α-quartz SiO$_2$ (space group #154), missing silicon atom paired with hydrogen in an interstitial position, net spin 2 μB at charge +1 and 1 μB at charge 0
functional: hybrid DFT (HSE06)
remark: one vibration describes it poorly; such values missed their lab check
effective phonon energy at charge +1, +1/0 configuration coordinate: 54 meV
Huang–Rhys factor in charge state 0, starting from the geometry of charge state +1: 66
effective phonon energy at charge 0, +1/0 configuration coordinate: 61 meV
emission bandwidth at 0 K for electron capture by a center of charge +1: 0.52 eV